First-principles data

Calculations on P on N's site next to interstitial F in wurtzite GaN (space group P63mc) (charge 0, spin 1/2, about Cs symmetry, nucleus: Ga with 3 N at 1.91 to 1.93 Å and 1 P at 2.27 Å, 2.27 Å from the atom with the most spin) with r²SCAN on HSE06 geometries (remark: this charge is never the stable one) yield a ⁶⁹Ga quadrupolar coupling constant C_Q of 32.6 MHz and an integrated spin magnetization in the atom's Voronoi volume of 0.113 electrons.

With PBEsol on HSE06 geometries, we obtain for Mn on Ga's site in β-Ga2O3 (space group C2/m) (charge 0, spin 2, on the Ga site with 6 O at a mean 2.00 Å, about C1 symmetry, nucleus: Ga with 6 O at 1.94 to 2.07 Å, 3.06 Å from the atom with the most spin, mean of 2 alike) a ⁶⁹Ga quadrupolar coupling constant C_Q of 10.4 MHz and an integrated spin magnetization in the atom's Voronoi volume of 0.004 electrons.

With PBEsol on HSE06 geometries, we obtain for a defect pair of O-site N and Zn-site Li in IGZO (space group No. 10) (Ga and Zn ordered in rows, charge +3, spin 1/2, on the O site with 2 Ga and 2 Zn at a mean 1.99 Å, about C1 symmetry, nucleus: Ga with 5 O at 1.84 to 2.11 Å, 2.67 Å from the atom with the most spin) a ⁶⁹Ga quadrupolar coupling constant C_Q of 27.8 MHz and an integrated spin magnetization in the atom's Voronoi volume of 0.010 electrons.